First-principles data

DFT-LDA gives K2OsO2Br3Cl [Fmm2] a maximum phonon frequency at Γ (simulation cell) of 941.9 cm^-1.
DFT (PBEsol) gives RbTlAu2Te2 [C2/m] a maximum phonon frequency at Γ (simulation cell) of 154.1 cm^-1.
r2SCAN meta-GGA gives Cu2MgSiSeSTe2 [Cm] a maximum phonon frequency at Γ (simulation cell) of 430.4 cm^-1 and a mixing enthalpy with respect to Fmm2 Cu2MgSiSe2Te2 and Fmm2 Cu2MgSiS2Te2 of -0.835 meV atom⁻¹.
DFT (PBEsol) predicts that RbScZnBrCl5 [P1] has a maximum phonon frequency at Γ (simulation cell) of 316.7 cm^-1 and a mixing enthalpy with respect to P312 RbScZnBr6 and P312 RbScZnCl6 of -0.281 meV atom⁻¹.
r2SCAN meta-GGA predicts that YTaO4 [I41/amd] has a maximum phonon frequency at Γ (simulation cell) of 933.4 cm^-1.
DFT (PBEsol) gives Sr3MgCo2O6 [C2] (remark: not the ground state) a maximum phonon frequency at Γ (simulation cell) of 641.7 cm^-1, a maximum spin magnetic moment on a single atom of 2.252 μ_B and a mixing enthalpy with respect to P3121 SrMgO2 and P3121 SrCoO2 of 30.18 meV atom⁻¹.
r2SCAN+D3(BJ) gives ordered Hf0.5Zr0.5PtS3Se [Cm] a maximum phonon frequency at Γ (simulation cell) of 336.6 cm^-1 and a mixing enthalpy with respect to P3m1 ZrPtS3Se and P3m1 HfPtS3Se of 0.167 meV atom⁻¹.
MACE-MPA-0 (machine-learned potential) predicts that ordered SnS0.5Se0.5 [C2/m] has a maximum phonon frequency at Γ (simulation cell) of 189.0 cm^-1.
r2SCAN+D3(BJ) predicts that SbAsSe3 [C2/m] has a maximum phonon frequency at Γ (simulation cell) of 237.1 cm^-1.
r2SCAN meta-GGA gives ordered In0.25Ga0.75Sb0.5As0.5 [Pm] a maximum phonon frequency at Γ (simulation cell) of 243.2 cm^-1 and a mixing enthalpy with respect to Pm InGa3Sb4 and Pm InGa3As4 of 29.28 meV atom⁻¹.
r2SCAN meta-GGA gives MgHfIrAl [F-43m] a maximum phonon frequency at Γ (simulation cell) of 369.0 cm^-1.
DFT (PBEsol) gives ordered Al0.75Ga0.25P0.5As0.5 [Amm2] a maximum phonon frequency at Γ (simulation cell) of 417.6 cm^-1.
r2SCAN+D3(BJ) predicts that PdPt2TeS5 [Cm] has a maximum phonon frequency at Γ (simulation cell) of 355.9 cm^-1 and a mixing enthalpy with respect to Cm Pt3TeS5 and Cm Pd3TeS5 of -6.152 meV atom⁻¹.
r2SCAN meta-GGA gives MgCd5S4TeSe [Cm] a maximum phonon frequency at Γ (simulation cell) of 318.7 cm^-1 and a mixing enthalpy with respect to Cm MgCd5S4Te2 and Cm MgCd5S4Se2 of 4.745 meV atom⁻¹.
PET-OMat-S (machine-learned potential) predicts that ordered Zr0.25Ti0.75TaSi [I4mm] has a maximum phonon frequency at Γ (simulation cell) of 390.0 cm^-1 and a mixing enthalpy with respect to P4/nmm ZrTaSi and P4/nmm TiTaSi of 11.53 meV atom⁻¹.
PET-OMat-S (machine-learned potential) gives FeIr3 [P4/mmm] (+1.5% biaxial strain in the (001) plane) a maximum phonon frequency at Γ (simulation cell) of 217.0 cm^-1, an elastic strain energy of 7.417 meV atom⁻¹ and an average in-plane stress (tensile positive) of 5.631 GPa.
r2SCAN meta-GGA predicts that ordered In0.5Ga0.5P0.25As0.75 [Fmm2] has a maximum phonon frequency at Γ (simulation cell) of 326.9 cm^-1.
r2SCAN meta-GGA predicts that Cs3Rb3H3Br2Cl [Cm] has a maximum phonon frequency at Γ (simulation cell) of 546.9 cm^-1 and a mixing enthalpy with respect to R3m CsRbHCl and R3m CsRbHBr of 1.295 meV atom⁻¹.
DFT (PBEsol) gives A15 Mo3Sn [Pm-3n] a maximum phonon frequency at Γ (simulation cell) of 244.1 cm^-1, a Poisson's ratio (Hill) of 0.296, a polycrystalline longitudinal elastic wave velocity vl of 6.071 km s⁻¹, a polycrystalline transverse sound velocity of 3.268 km s⁻¹ and a Debye temperature from elastic wave velocities of 428.8 K.
r2SCAN meta-GGA predicts that HfZr3O8 [P1] has a maximum phonon frequency at Γ (simulation cell) of 753.5 cm^-1 and a mixing enthalpy with respect to P21/c HfO2 and P21/c ZrO2 of 0.415 meV atom⁻¹.
r2SCAN meta-GGA gives ordered Mg0.5Hg0.5Se [P-4m2] a maximum phonon frequency at Γ (simulation cell) of 284.5 cm^-1 and a mixing enthalpy with respect to F-43m MgSe and F-43m HgSe of 12.31 meV atom⁻¹.
DFT (PBEsol) gives Al2ZrO5 [Cmcm] a maximum phonon frequency at Γ (simulation cell) of 837.4 cm^-1.
rVV10 predicts that Ga2Te3 [C2/m] has a maximum phonon frequency at Γ (simulation cell) of 225.0 cm^-1.
DFT (PBEsol) predicts that HfSnO4 [I41/amd] has a maximum phonon frequency at Γ (simulation cell) of 838.5 cm^-1.
r2SCAN+rVV10 predicts that ordered MgMo0.5W0.5Se4 [C2] has a maximum phonon frequency at Γ (simulation cell) of 335.0 cm^-1.
PET-OMat-S (machine-learned potential) predicts that FeCoNiPt [Pmmm] has a maximum phonon frequency at Γ (simulation cell) of 272.1 cm^-1 and a mixing enthalpy with respect to P4/mmm FeCoNi2 and P4/mmm FeCoPt2 of -24.38 meV atom⁻¹.
DFT (PBEsol) predicts that La2NiO2 [I4/mmm] has a maximum phonon frequency at Γ (simulation cell) of 534.7 cm^-1.
r2SCAN+D3(BJ) predicts that vacancy-ordered double perovskite Cs2TiCl6 has a maximum phonon frequency at Γ (simulation cell) of 326.0 cm^-1.
SevenNet-0 (machine-learned potential) gives Ca2RhNiZn [Cm] a maximum phonon frequency at Γ (simulation cell) of 212.9 cm^-1.
PET-OMat-S (machine-learned potential) predicts that SrPdAuSiGe [C2] has a maximum phonon frequency at Γ (simulation cell) of 280.5 cm^-1 and a mixing enthalpy with respect to I-4m2 SrPdAuSi2 and I-4m2 SrPdAuGe2 of -0.301 meV atom⁻¹.
DFT (PBEsol) gives rock-salt CdS [Fm-3m] a maximum phonon frequency at Γ (simulation cell) of 253.4 cm^-1.
PET-OMAD-S (machine-learned potential) predicts that Cd3Zn2Sn [P4/mmm] has a maximum phonon frequency at Γ (simulation cell) of 143.2 cm^-1.